Simulation summary

3R-WS2, [11-20] axis strained by +3.6%, remaining dimensions unchanged / HSE06+D3(BJ) / calculated E_g 1.33 eV; vs experiment: unstrained WS2 (3R, R3m): optical gap = 2.07 eV
half-Heusler TiPdGe / hybrid DFT (HSE06) / calculated E_g 1.01 eV
TiNbMoGa [P4mm, tetragonal] / PBEsol+DMFT / calculated E_g 0.00 eV
Cd7S4TeSe2 [Cm, monoclinic] / r2SCAN+D4 / calculated E_g 0.82 eV